V2Ru4ZnSi [P4/nmm, no. 129], +3% biaxial strain in the (100) plane / DFT-PBEsol / density of states within about 0.4 eV of the Fermi level: 0.382 states/eV per atom / energy relative to the unstrained cell: 28.05 meV/atom / mean in-plane stress, positive in tension: 11.17 GPa
WNi2Si3 [Pmc21], +1.5% biaxial strain in the (100) plane / hybrid DFT (HSE06) / density of states within about 0.4 eV of the Fermi level: 0.180 states/eV per atom
Fe7Pt2Co5 [P4/mmm], at 6 GPa / DFT-PBEsol / density of states within about 0.4 eV of the Fermi level: 0.853 states/eV per atom / spin polarisation near the Fermi level: -49.55 % / largest spin moment on one atom: 2.719 μB
Ti2Nb2Cr6CoNi [P2/m] / DFT-PBEsol / density of states within about 0.4 eV of the Fermi level: 1.238 states/eV per atom
Sn4Zn4Te3Se5 [Cmm2, no. 35], Cmm2 order with 25% unlike pairs / vdW-DF / density of states within about 0.4 eV of the Fermi level: 0.098 states/eV per atom
HfZr3Ti3In [P3m1, no. 156] / DFT (r2SCAN) / density of states within about 0.4 eV of the Fermi level: 1.019 states/eV per atom
Nb2Co2GeSi [Pmc21, no. 26] / rSCAN (remark: doubtful: the average over energy may be far from the value at the Fermi level itself, and can even change the other way) / density of states within about 0.4 eV of the Fermi level: 0.511 states/eV per atom
MgNiAgIn [P-42m, no. 111] / DFT (r2SCAN) / density of states within about 0.4 eV of the Fermi level: 0.382 states/eV per atom
LiFeI4 [P2/m, no. 10], no spin / LAK / density of states within about 0.4 eV of the Fermi level: 1.155 states/eV per atom
CaBiF6 [R-3, no. 148] / optPBE-vdW (remark: doubtful: the average over energy may be far from the value at the Fermi level itself, and can even change the other way) / density of states within about 0.4 eV of the Fermi level: 0.341 states/eV per atom
ReWCr10 [P-1, no. 2] / hybrid DFT (HSE06) / density of states within about 0.4 eV of the Fermi level: 0.491 states/eV per atom
ordered Al0.5In0.5 [Pmma, no. 51] / WC / density of states within about 0.4 eV of the Fermi level: 0.456 states/eV per atom
C10H4Bi2S2 [P21/c, no. 14], -1% biaxial strain in the (001) plane / SG4 / density of states within about 0.4 eV of the Fermi level: 0.093 states/eV per atom
HfV2SnS8 [P2/m, no. 10], spins alternating (001) planes / r²SCAN+D3(BJ) / density of states within about 0.4 eV of the Fermi level: 0.379 states/eV per atom / largest spin moment on one atom: 1.213 μB / energy relative to the ferromagnetic start: 5.98 meV per V atom
Pd6Au5Ag [P2/m] / DFT-PBEsol (remark: doubtful: the average over energy may be far from the value at the Fermi level itself, and can even change the other way) / density of states within about 0.4 eV of the Fermi level: 0.835 states/eV per atom
Hf5TiRh8In2 [P2/m, no. 10], +2.4% biaxial strain in the (100) plane / HISS / density of states within about 0.4 eV of the Fermi level: 0.416 states/eV per atom
Ta4IrRhAl6 [P-3m1, no. 164] / DFT-PBEsol / density of states within about 0.4 eV of the Fermi level: 0.544 states/eV per atom
ordered Ti3Te0.5S0.5 [Pm, no. 6] / HISS+SOC / density of states within about 0.4 eV of the Fermi level: 0.456 states/eV per atom
TiV3S2Se4Te2 [P3m1] / DFT (LDA) / density of states within about 0.4 eV of the Fermi level: 0.759 states/eV per atom / spin polarisation near the Fermi level: -8.88 % / largest spin moment on one atom: 0.700 μB
arsenic monosulfide [Cmc21, no. 36], at 4.5 GPa / DFT (LDA) / density of states within about 0.4 eV of the Fermi level: 0.365 states/eV per atom
Y4AsSb2Se [P2/m] / DFT-PBEsol / density of states within about 0.4 eV of the Fermi level: 0.268 states/eV per atom
Mg8Ag6AlIn [I4/mmm] / r²SCAN+SOC / density of states within about 0.4 eV of the Fermi level: 0.281 states/eV per atom
URh2Ge2 [I4/mmm, no. 139] / DFT-PBEsol / density of states within about 0.4 eV of the Fermi level: 1.580 states/eV per atom / largest spin moment on one atom: 1.993 μB
Au3SbO4 [P-43n] / DFT-PBEsol / density of states within about 0.4 eV of the Fermi level: 0.572 states/eV per atom
copper(I) hexafluoroantimonate [P3m1, no. 156] / rev-vdW-DF2 / density of states within about 0.4 eV of the Fermi level: 0.253 states/eV per atom / spin polarisation near the Fermi level: -37.50 % / largest spin moment on one atom: 0.659 μB
SrMg2Ir4Si4 [I-42m, no. 121] / SCAN / density of states within about 0.4 eV of the Fermi level: 0.386 states/eV per atom
CoNi3Si4 [Pmc21, no. 26], -3% biaxial strain in the (001) plane / DFT (LDA) / density of states within about 0.4 eV of the Fermi level: 0.281 states/eV per atom
V4CdO10 [Amm2], +1.5% uniaxial strain along [001], other dimensions held / DFT-PBEsol / density of states within about 0.4 eV of the Fermi level: 0.243 states/eV per atom / spin polarisation near the Fermi level: 83.68 % / largest spin moment on one atom: 0.544 μB / energy relative to the unstrained cell: 0.580 meV/atom / uniaxial stress, positive in tension: 0.881 GPa
Sc9Al3N2 [P-3m1], at 12 GPa / DFT-PBEsol (remark: doubtful: the average over energy may be far from the value at the Fermi level itself, and can even change the other way) / density of states within about 0.4 eV of the Fermi level: 0.675 states/eV per atom
Ru5Rh [C2/m, no. 12], +1.2% biaxial strain in the (001) plane / DFT (r2SCAN) / density of states within about 0.4 eV of the Fermi level: 0.885 states/eV per atom / energy relative to the unstrained cell: 7.378 meV/atom / mean in-plane stress, positive in tension: 7.010 GPa
Hf10PdPt [C2/m, no. 12] / DFT (LDA) / density of states within about 0.4 eV of the Fermi level: 1.171 states/eV per atom
Fe3Co3PdNi5 [Pmm2], at 4 GPa / DFT-PBEsol / density of states within about 0.4 eV of the Fermi level: 0.841 states/eV per atom / spin polarisation near the Fermi level: -47.56 % / largest spin moment on one atom: 2.782 μB